Calculated properties

Indium impurity atoms dissolved in MoP [P-6m2, hexagonal] (rich limits from the elemental reference phases or the onset of spontaneous vacancy formation, neglecting secondary compound phases) was studied in optB86b-vdW on r2SCAN geometries (remark: the same calculation in r2SCAN missed its lab check), where its equilibrium activation energy for diffusion by the P vacancy mechanism, relative to its most stable site (Mo-rich limit) equals 3.60 eV and its Q (V_P mechanism, equilibrium, P-rich, from the most stable site) equals 5.68 eV.